Within rVV10, SbAsTeSe2 [Cm] is found to have a cell volume per atom of 29 Å^3/atom. Within DFT-HSE06, the tantalum bismuth oxide TaBiO5 [#85] is found to have a cell volume per atom of 14 Å^3/atom.